crystal & symmetry & system & functional & remark & result & measured \\
\hline
CsRbCaMgSb2 & No. 25 & (1+1) SL & LDA & doubtful & hole effective mass mh* harmonically averaged over directions 0.811 mₑ & - \\
Ag2ScInS4 & No. 82 & (1+1) SL & HSE06 & - & hole effective mass mh* harmonically averaged over directions 2.100 mₑ & - \\
wurtzite GaN & - & - & r2SCAN+D4 & - & hole effective mass mh* harmonically averaged over directions 0.440 mₑ & hole mass 0.6 m_e (hexagonal, 298 K) \\
AgGa3AsPSe2 & No. 25 & (1+1) SL & HLE16 & - & hole effective mass mh* harmonically averaged over directions 0.370 mₑ & - \\
wurtzite MgS & P63mc & - & r2SCAN+rVV10 & - & hole effective mass mh* harmonically averaged over directions 0.742 mₑ & - \\
InAl2GaP2Sb2 & No. 1 & - & PBEsol & - & hole effective mass mh* harmonically averaged over directions 0.176 mₑ & - \\
CaMgGeSiN4 & No. 1 & (2+2) SL & PBEsol & - & hole effective mass mh* harmonically averaged over directions 1.418 mₑ & - \\
Cd4S2SeTe & I-4 & - & revTPSS & - & hole effective mass mh* harmonically averaged over directions 0.248 mₑ & - \\
K2AlRhSeS3 & No. 8 & (2+2) SL & r2SCAN & - & hole effective mass mh* harmonically averaged over directions 1.285 mₑ & - \\
NaLiSc2S4 & No. 156 & (2+2) SL & mBJ & - & hole effective mass mh* harmonically averaged over directions 0.660 mₑ; median photon energy of the optical transitions 5.620 eV & - \\
Sc2SeSF2 & No. 11 & (2+2) SL & HSE06 & doubtful & hole effective mass mh* harmonically averaged over directions 0.456 mₑ & - \\
Ga4Se3STe2 & No. 8 & - & PBEsol & - & hole effective mass mh* harmonically averaged over directions 0.388 mₑ & - \\